DFT results

CrNiSe₂ (space group P3̄m1), -0.8% uniaxial strain along [1-100] by GGA-PBEsol → computed electronic band gap 0.00 eV
BAl₇N₈ (space group Pm) by LDA → computed electronic band gap 4.50 eV
B2 RuNb (space group Pm-3m) by PBEsol+SOC → computed electronic band gap 0.00 eV
SrMnCoAs₂ (space group I4̄m2), +1.6% biaxial strain in the (001) plane, other dimensions held by GGA-PBEsol (remark: doubtful) → computed electronic band gap 0.00 eV
inverse spinel MgGa₂O₄ (space group Imma) by HSE06@PBE → computed electronic band gap 4.46 eV
t-ZrO₂, +3% biaxial strain in the (001) plane by GW (G0W0@PBEsol) → computed electronic band gap 4.94 eV; vs experiment: unstrained ZrO2 (tetragonal, P42/nmc): band gap = 5.8 eV
Mg₃SeTe₂ (space group Imm2), -1.5% uniaxial strain along [100] by LDA → computed electronic band gap 1.86 eV
FeIr3PtNi3 (space group P-4m2) by r²SCAN → computed electronic band gap 0.00 eV